First-principles data

* monoclinic HfO$_2$ [#14], titanium at an interstitial site, μ$_{tot}$(q = +4) = 0 μB, μ$_{tot}$(q = +3) = 1 μB: HSE06 + one-dimensional multiphonon theory (remark: from an extrapolated curve; other routes probably dominate; such values missed their lab check badly, and real capture can be far faster) σ$_n$ (direct multiphonon, 300 K, q = +4) 2.9e-24 cm², σ$_n$ (direct multiphonon, 450 K, q = +4) 5e-23 cm², direct multiphonon electron capture coefficient at 300 K for the defect in charge state +4 2.7e-17 cm³/s, apparent activation energy for thermally activated electron capture, from σ$_n$(T) near 300 K, capture at charge +4 0.14 eV